DFT results

[DFT-PBEsol] YRu (space group R3̄m): softest optical mode frequency at q = 0 (negative if unstable) = 130.9 cm⁻¹
[SevenNet-0 (machine-learned potential)] W₄V₃ (space group R3̄m): softest optical mode frequency at q = 0 (negative if unstable) = 71.36 cm⁻¹
[SevenNet-l3i5+D3(BJ) (machine-learned potential)] C₄H₁₂Br₄FeP (space group F4̄3m): softest optical mode frequency at q = 0 (negative if unstable) = 38.86 cm⁻¹
[SevenNet-l3i5 (machine-learned potential)] Pb₃Zn₃S₂Se₄ (space group P3̄m1): softest optical mode frequency at q = 0 (negative if unstable) = -92.66 cm⁻¹
[MACE-MPA-0 (machine-learned potential)] Ba₂BiNbO₆ (space group C2/m): softest optical mode frequency at q = 0 (negative if unstable) = 38.09 cm⁻¹
[DFT-PBEsol] AsO₂ (arsenic dioxide) (space group C2/c): softest optical mode frequency at q = 0 (negative if unstable) = 89.14 cm⁻¹, mean electronic dielectric constant ε_∞ = 5.760, direction-averaged n(0) = 2.400
[PET-OMat-S (machine-learned potential)] Zr₃TaGe₂ (space group P3̄m1): softest optical mode frequency at q = 0 (negative if unstable) = 100.3 cm⁻¹
[PET-OMAD-S (machine-learned potential)] Li₃MgIn₄ (space group P4̄m2): softest optical mode frequency at q = 0 (negative if unstable) = -67.01 cm⁻¹
[MACE-MPA-0+D3(BJ) (machine-learned potential)] ordered CuGa₀.₅Al₀.₅TeSe (space group C2): softest optical mode frequency at q = 0 (negative if unstable) = 49.43 cm⁻¹
[SevenNet-l3i5 (machine-learned potential)] ordered CsLaS₀.₅Se₁.₅ (space group P3m1): softest optical mode frequency at q = 0 (negative if unstable) = 26.43 cm⁻¹
[MACE-MPA-0 (machine-learned potential)] Cs₄MoS₄ (space group P4̄3m): softest optical mode frequency at q = 0 (negative if unstable) = 39.57 cm⁻¹
[DFT-PBEsol] BaLi4Y4 (space group I4/mmm): softest optical mode frequency at q = 0 (negative if unstable) = -68.03 cm⁻¹
[PET-MAD-S 1.6 (machine-learned potential)] Mg3Zn3SeTe5 (space group P3m1): softest optical mode frequency at q = 0 (negative if unstable) = 24.07 cm⁻¹
[DFT (r2SCAN)] Li2HfF6 (space group P-31m), at 9 GPa: softest optical mode frequency at q = 0 (negative if unstable) = 140.0 cm⁻¹, mean electronic dielectric constant ε_∞ = 2.311, direction-averaged n(0) = 1.520, birefringence n_∥ − n_⊥ relative to the optic axis = 0.002
[MACE-MPA-0 (machine-learned potential)] SrHfSe₃ (strontium hafnium selenide) (space group I4/mcm): softest optical mode frequency at q = 0 (negative if unstable) = -50.06 cm⁻¹
[HSEsol] WRh₃ (space group Pm3̄m): softest optical mode frequency at q = 0 (negative if unstable) = 95.85 cm⁻¹
[rVV10] C₆H₂B₂Cl₂O₄ (space group P1̄), 2 GPa: softest optical mode frequency at q = 0 (negative if unstable) = 81.65 cm⁻¹
[DFT-PBEsol] Sr₄CdS₅ (space group I4/mmm): softest optical mode frequency at q = 0 (negative if unstable) = -79.54 cm⁻¹, mean electronic dielectric constant ε_∞ = 5.771, direction-averaged n(0) = 2.402
[PET-MAD-S 1.6 (machine-learned potential)] ordered Al₀.₂Sc₀.₈N (space group I4/m): softest optical mode frequency at q = 0 (negative if unstable) = 76.57 cm⁻¹
[DFT-PBEsol] Na₂ZnSnSe₄ (space group I4̄2m): softest optical mode frequency at q = 0 (negative if unstable) = 63.84 cm⁻¹, mean electronic dielectric constant ε_∞ = 7.628, direction-averaged n(0) = 2.762
[SevenNet-l3i5 (machine-learned potential)] SrMgPd₄Sn₂ (space group R3̄m): softest optical mode frequency at q = 0 (negative if unstable) = 42.59 cm⁻¹
[MACE-MPA-0 (machine-learned potential)] BaWPO₆ (space group P312): softest optical mode frequency at q = 0 (negative if unstable) = 82.39 cm⁻¹
[DFT (LDA)] TaCl₃Br (space group C2/m): softest optical mode frequency at q = 0 (negative if unstable) = 51.29 cm⁻¹
[optB86b-vdW] MgZrRhIn (space group F-43m): softest optical mode frequency at q = 0 (negative if unstable) = 141.7 cm⁻¹
[DFT-PBEsol] ScGaB₂O₆ (space group R3̄): softest optical mode frequency at q = 0 (negative if unstable) = 201.0 cm⁻¹, mean electronic dielectric constant ε_∞ = 3.868, direction-averaged n(0) = 1.967, birefringence n_∥ − n_⊥ relative to the optic axis = -0.097
[PET-OMAD-S (machine-learned potential)] CdGa₄P₄Se (space group R3m): softest optical mode frequency at q = 0 (negative if unstable) = 37.01 cm⁻¹
[MACE-MPA-0 (machine-learned potential)] TiMnCo₄ (space group F4̄3m): softest optical mode frequency at q = 0 (negative if unstable) = 87.61 cm⁻¹
[MACE-MPA-0 (machine-learned potential)] NbMoCo (space group P3m1): softest optical mode frequency at q = 0 (negative if unstable) = 55.74 cm⁻¹
[SevenNet-0 (machine-learned potential)] Li₂CdSnS₄ (space group I4̄2m): softest optical mode frequency at q = 0 (negative if unstable) = 69.15 cm⁻¹
[PET-MAD-S 1.6 (machine-learned potential)] Pd2Pt6Zr (space group Imm2): softest optical mode frequency at q = 0 (negative if unstable) = 87.07 cm⁻¹
[MACE-MPA-0 (machine-learned potential)] ScAu2O4 (space group I41/a): softest optical mode frequency at q = 0 (negative if unstable) = 93.19 cm⁻¹
[DFT-PBEsol] ordered Cd₀.₅Mg₀.₅Se₀.₅Te₀.₅ (space group R3m): softest optical mode frequency at q = 0 (negative if unstable) = 37.81 cm⁻¹